Simulation summary

At the hybrid DFT (HSE06) level, a Ge atom occupying a Ga lattice site (site 2 of 5) in ordered In₀.₃₇₅Ga₀.₆₂₅P (#8) (1 in 15) (remark: doubtful: the run may have ended in a false, metastable or unconverged electronic or spin state) shows a calculated widest band gap in the vicinity of the Fermi level of 0.624 eV.
According to hybrid DFT (HSE06), a slab model of the (101̄1) surface of aluminum (about 11 Å thick, with In for the outermost Al) has a calculated bandgap energy of 0.0 eV.
According to HLE17, Pt substituting for Ta in Ta2O5 (Pmmn) (12.5% Pt) has a calculated widest band gap in the vicinity of the Fermi level of 0.755 eV and a calculated occupied-unoccupied gap of 0.160 eV. Measurements on undoped Ta2O5 (phase not stated) find a band gap of 3.85 eV (crystalline).
According to DFT (r2SCAN), Ga₂Sr₃P₄ (#15) has a reciprocal of the direction-averaged inverse hole effective mass of 0.358 mₑ.